PBEsol on r2SCAN geometries run on AlN in P63mc, Se on N's site at the I2 stacking fault on (0001), charge +1 (remark: not checked against measurements) finished: dopant segregation energy at the site closest to the fault plane, taken from the side of the polar fault with the lower dopant energy, negative values meaning segregation is favored = -0.033 eV
PBEsol on r2SCAN geometries run on Re in P63/mmc, Ni on Re's site at the I2 stacking fault on (0001) (remark: not checked against measurements) finished: E_seg at the site nearest the fault plane, negative for binding = 0.165 eV, E_seg at the most stable site near the fault, negative for binding = 0.020 eV